Simulation summary

Compound & Space group & Theory & Remark & Result \\
\hline
Ca2AgAu4Ga3 & P-4m2 & r2SCAN & - & L* 88; CIELAB a* -1; CIELAB yellow-blue coordinate b* 7; chroma (C*$_{ab}$) 7 \\
orthorhombic chromium dioxide (CrO$_2$) & Pnma, No. 62 & r2SCAN+U & - & m(Cr) 1.88 μB \\
orthorhombic CuP$_3$O$_9$ & P2$_1$2$_1$2$_1$, No. 19 & r2SCAN & - & P–O nearest-neighbor distance 1.49 Å; Cu–O nearest-neighbor distance 1.92 Å \\
tetragonal Pd$_4$MgLa$_2$Ge$_3$ & P-4m2, No. 115 & r2SCAN & - & calculated band gap 0.00 eV \\
orthorhombic Sn$_2$In$_2$Ba$_3$ & Immm, No. 71 & r2SCAN & metallic, and in good metals electrons carry most of the heat & Pugh ratio (K/G) 1.58; longitudinal speed of sound 3.28 km s⁻¹; shear wave velocity 1.92 km s⁻¹; Debye velocity 2.13 km s⁻¹; θ$_D$ 188 K; κ$_{min}$ 0.35 W m⁻¹ K⁻¹ \\
tetragonal AgPd$_4$La$_2$Ge$_3$ & P-4m2, No. 115 & r2SCAN & - & interband part of Im ε(ω) at a photon energy of 3 eV 8.9; interband part of Im ε(ω) at a photon energy of 5 eV 6.7 \\
monoclinic Pt$_6$CoNb & C2/m, No. 12 & r2SCAN & - & enthalpy of formation -0.41 eV atom⁻¹ \\
Li3RhPa2Se6 & C2/m & r2SCAN & - & Rh–Se nearest-neighbor distance 2.55 Å; Li–Se nearest-neighbor distance 2.66 Å; Pa–Se nearest-neighbor distance 2.88 Å \\
tetragonal Ga$_2$CuTe$_4$ & I-42m, No. 121 & r2SCAN+rVV10 & - & modulus of rigidity (G) 17.1 GPa; modulus of elasticity in tension 44.7 GPa; Poisson's ratio 0.31; density ρ 5.89 g/cc; inverse volume compressibility 38.9 GPa; A^U 0.67 \\
triclinic C$_8$H$_{12}$O$_3$ & P-1, No. 2 & r2SCAN+rVV10 shifted to the HSE06 gap & - & refractive index at 589 nm at 38° to the c axis 1.54; refractive index at 589 nm in a direction 8° from the a axis 1.61; RI at 589 nm (vibration direction 41° from b) 1.64 \\
orthorhombic Pt$_5$Ni$_2$Si & Pbam, No. 55 & r2SCAN & - & number of electrons in occupied 3d states per Ni atom 8.7; centre of gravity of the occupied Ni 3d states with respect to the Fermi energy -2.17 eV; number of electrons in occupied 5d states per Pt atom 9.0; centre of gravity of the occupied Pt 5d states with respect to the Fermi energy -3.80 eV; number of electrons in occupied 3p states per Si atom 2.8; centre of gravity of the occupied Si 3p states with respect to the Fermi energy -5.69 eV \\
orthorhombic Zn$_3$Cu$_2$ & Imma, No. 74 & r2SCAN & - & L* 91; CIELAB a* 0.00; CIELAB yellow-blue coordinate b* 12; chroma (C*$_{ab}$) 12 \\
orthorhombic PdSr$_2$Ge & Amm2, No. 38 & r2SCAN & - & elastic stiffness C11 64.0 GPa; elastic stiffness C12 20.8 GPa; elastic stiffness C13 35.0 GPa; elastic stiffness C22 65.3 GPa; elastic stiffness C23 28.7 GPa; elastic stiffness C33 64.6 GPa \\
orthorhombic SnNa$_2$K$_3$As$_3$ & Cmce, No. 64 & r2SCAN+rVV10 & - & modulus of rigidity (G) 13.6 GPa; modulus of elasticity in tension 34.2 GPa; Poisson's ratio 0.26; density ρ 3.22 g/cc; inverse volume compressibility 23.4 GPa; A^U 0.42 \\
Li2Mn3SbO8 & C2/m & r2SCAN+U & - & hole effective density of states (Nv) at room temperature 8.2e+19 cm⁻³; E(VB) − E(VB−1) in the spin channel of the valence-band maximum 0.15 eV; energy separation between the spin-up and spin-down valence-band maxima 0.30 eV \\
LaMgCu & P-62m & r2SCAN & - & atomic volume 23.9 Å^3/atom \\
cubic CuFe$_4$Nb & F-43m, No. 216 & r2SCAN & - & enthalpy of formation 0.09 eV atom⁻¹ \\
YPdBC & P4/nmm & r2SCAN & - & enthalpy of formation -0.63 eV atom⁻¹ \\
orthorhombic Zn$_2$Cu$_5$Mg & Immm, No. 71 & r2SCAN & - & ratio of absorption cross-section to particle volume for a small sphere suspended in water at wavelengths of 400 to 700 nm 21 μm²/μm³; ratio of absorption cross-section to particle volume for a small sphere suspended in water at wavelengths of 700 to 1350 nm 2.4 μm²/μm³ \\
hexagonal SnSrSi$_3$O$_9$ & P-6c2, No. 188 & r2SCAN & - & bulk modulus B 119 GPa \\
Ac2MgZrO6 & P21/c & r2SCAN & - & electron effective mass 2.10 m_0 \\
La5AgGa2 & I4/mcm & r2SCAN & - & calculated band gap 0.00 eV \\
orthorhombic PtPd$_4$Mn$_3$ & Cmmm, No. 65 & r2SCAN & - & atomic volume 14.9 Å^3/atom \\
orthorhombic Al$_2$Ga$_2$IrCa & Pmma, No. 51 & r2SCAN & - & DOS at E$_F$ with SOC 0.22 per eV per atom \\